Calculated properties

## Al4PAs2Sb [Aem2]
PBE0 results
computed band-gap energy: 2.4 eV

## cubic cadmium sulfide [F-43m], +1% equibiaxial strain in (001)
PBE0 results
computed band-gap energy: 2.4 eV
experiment: unstrained CdS (sphalerite, F-43m): band gap = 2.42 eV (298 K)

## YReRu2Si2 [Cmmm], +2% uniaxial strain along [100], other dimensions held
PBE results
computed band-gap energy: 0.0 eV

## TaNbO5 [I4mm], at 8 GPa
PBEsol results
computed band-gap energy: 1.4 eV